First-principles data

compound, case, functional, remark, result
the gas-phase ion-pair formation e⁻ + RuH(CO)2 → Ru(CO)2⁺ + H⁻ + e⁻, -, PBE0-D3(BJ)//ωB97X-D3(BJ), not checked against measurements, thermochemical threshold at 0 K 9.51 eV
gas-phase reaction Hf(CH3)2Cp2 + SiH3NHSiH3 → Hf(N(SiH3)2)(CH3)2Cp + CpH, second reactant: a molecular model of an imide bridge; surface modeled: silicon nitride, PBE0-D3(BJ)//ωB97X-D3(BJ), not checked against measurements, ΔH‡(298 K) relative to separated reactants on the singlet surface 113.1 kJ/mol